Calculated properties

At the VASP (PBEsol) level, Cu2O, doped with 10^18.5 cm⁻³ Na, grown at 800 °C with anion share 0.5 shows an acceptor binding energy of 0.145 eV.